According to scalar-relativistic PBE0, a free pair of neutral potassium and arsenic atoms (lowest potential curve found, separated-atom asymptote set to zero) (remark: not checked against measurements) has a V(r = 0.5 Å) of 1185.5 eV, a V(r = 0.6 Å) of 650.8 eV, a V(r = 0.7 Å) of 392.3 eV, a V(r = 0.8 Å) of 253.9 eV, a V(r = 0.9 Å) of 168.7 eV and a V(r = 1 Å) of 112.4 eV.
At the scalar-relativistic PBE0 level, a free pair of neutral boron and krypton atoms (lowest potential curve found, separated-atom asymptote set to zero) (remark: not checked against measurements) shows a V(r = 1.5 Å) of 5.660 eV, a V(r = 1.6 Å) of 3.929 eV, a V(r = 1.8 Å) of 1.982 eV, a V(r = 2 Å) of 1.025 eV, a V(r = 2.2 Å) of 0.520 eV and a V(r = 2.4 Å) of 0.249 eV.
According to scalar-relativistic LDA, an isolated pair of neutral Zr and Ta atoms (lowest electronic state found, relative to the separate atoms) (remark: not checked against measurements; lacks spin-orbit coupling, which matters here) has a V(r = 1.1 Å) of 129.1 eV, a V(r = 1.2 Å) of 78.55 eV, a V(r = 1.3 Å) of 46.63 eV, a V(r = 1.4 Å) of 26.26 eV, a V(r = 1.5 Å) of 13.41 eV and a V(r = 1.6 Å) of 5.472 eV.
According to scalar-relativistic Hartree-Fock, a free pair of neutral argon and gold atoms (lowest potential curve found, separated-atom asymptote set to zero) (remark: not checked against measurements) has a V(r = 0.7 Å) of 661.1 eV, a V(r = 0.8 Å) of 396.6 eV, a V(r = 0.9 Å) of 243.6 eV, a V(r = 1 Å) of 154.4 eV, a V(r = 1.1 Å) of 100.7 eV and a V(r = 1.2 Å) of 66.86 eV.
According to scalar-relativistic MP2, a free pair of neutral argon and copper atoms (lowest potential curve found, separated-atom asymptote set to zero) (remark: not checked against measurements) has a V(r = 1.1 Å) of 45.26 eV, a V(r = 1.2 Å) of 29.12 eV, a V(r = 1.3 Å) of 18.50 eV, a V(r = 1.4 Å) of 11.61 eV, a V(r = 1.5 Å) of 7.233 eV and a V(r = 1.6 Å) of 4.501 eV.
According to scalar-relativistic ωB97M-V, a free pair of neutral sulfur and nickel atoms (lowest potential curve found, separated-atom asymptote set to zero) (remark: not checked against measurements) has a V(r = 1.8 Å) of -2.960 eV.
At the scalar-relativistic r2SCAN level, a free pair of neutral hydrogen and lanthanum atoms (lowest potential curve found, separated-atom asymptote set to zero) (remark: not checked against measurements; r2SCAN's free La atom has a configuration that isn't the lowest in CCSD(T)) shows a V(r = 1.6 Å) of -1.633 eV.
At the scalar-relativistic Hartree-Fock level, a free pair of neutral neon and indium atoms (lowest potential curve found, separated-atom asymptote set to zero) (remark: not checked against measurements) shows a V(r = 0.2 Å) of 9005.7 eV, a V(r = 0.25 Å) of 5540.3 eV, a V(r = 0.3 Å) of 3642.2 eV, a V(r = 0.35 Å) of 2537.2 eV, a V(r = 0.4 Å) of 1828.4 eV and a V(r = 0.45 Å) of 1328.9 eV.